Calculated properties

[r²SCAN+rVV10] HfGe2Te5 (Cmcm): hole effective mass along the lightest in-plane direction = 0.11 mₑ, in-plane hole effective mass anisotropy (max/min) = 3.0